With r²SCAN+rVV10 with HSE06 band edges, we obtain for the TiO2(101) (I4_1/amd)/SiO2(100) (I-42d) heterointerface, fit 2 a valence offset (film less substrate) of 0.548 eV and a conduction offset (film less substrate) of -3.69 eV.
Calculations on P-3m1 MgI2(0001) on Fm-3m SrF2(111) with r²SCAN+rVV10 with HSE06 band edges yield a valence offset (film less substrate) of 2.67 eV and a conduction offset (film less substrate) of -2.26 eV.
With r²SCAN+rVV10, we obtain for LaGa2(10-12) grown on B4C(010) a shortest distance across of 2.07 Å and an interface dipole of -0.183 eV.
Calculations on monolayer Sb2Te3 on graphite with r²SCAN+rVV10 yield a unrelaxed work of separation of 0.281 J/m², a spacing of 3.59 Å, a work function of the contact of 4.34 eV and a change of vacuum level on adding the sheet of 0.290 eV.
With r²SCAN+rVV10, we obtain for Pm-3n Nb3Pt(100) on Pna21 MgSiN2(010) (remark: this method failed a lab check: work of separation) a work of separation of 3.03 J/m².
With r²SCAN+rVV10 with HSE06 band edges, we obtain for the ZnSe(110)/HgCdTe2(100) [zincblende (110)] heterointerface a valence offset (film less substrate) of -0.779 eV and a conduction offset (film less substrate) of 1.13 eV.
With r2SCAN meta-GGA, we obtain for Sc6CoTe2 (space group P-62m, #189) a largest atomic moment of 1.12 μB, a magnetisation of 0.00 T, a size of the spin polarisation at Fermi level of 0.00 % and a lead of parallel spins over the best other order of -16 meV per magnetic atom.
Calculations on Mg4HgAl2Te8 (space group I-4m2, #119) with r²SCAN+rVV10 yield a shear modulus of 15 GPa and a Young's modulus of 39 GPa.
Calculations on the CaSe(100)/NiO(100) heterointerface with r²SCAN+rVV10 with HSE06 band edges yield a valence offset (film less substrate) of 1.35 eV and a conduction offset (film less substrate) of -0.429 eV.
Calculations on TmAu(100)/SnO2(100), fit 2 with r²SCAN+rVV10 with HSE06 band edges (remark: this method failed a lab check: a barrier's change between two metals on one substrate; 4f levels left out) yield an electron barrier of -0.688 eV and a hole barrier of 3.54 eV.
With dielectric-dependent PBE0, we obtain for amorphous Al0.6Si0.4O1.7 on GaN (remark: a learned potential made the glass) a computed insulator gap of 8.14 eV.
Calculations on Al(111) grown on ScAl3(111) with r²SCAN+rVV10 yield a work of separation of 1.99 J/m², a shortest distance across of 2.65 Å and a contact potential of -0.332 eV.
With r2SCAN meta-GGA, we obtain for TlCuTiTe3 (space group Cmcm, #63) a density of 7.09 g/cm³, a cohesive energy of 3.44 eV/atom and a states at Fermi level of 0.099 per eV per atom.
With r²SCAN with HSE06 band edges, we obtain for a K contact to CdSe(0001) (remark: this method failed a lab check: a barrier's change between two contacts on one III–V crystal; this method failed a lab check: a barrier's change between two nitrides or other such compounds on Si or Ge) an electron barrier of 0.146 eV and a hole barrier of 1.27 eV.
Calculations on Y2C3 (space group I-43d, #220) with r2SCAN meta-GGA yield a mass that the first step takes up as Mg of 39.0 %.
Calculations on GaAs(110) grown on MnF2(100) with r²SCAN+rVV10 yield a work of separation of 0.454 J/m², a shortest distance across of 1.96 Å and an interface dipole of -0.170 eV.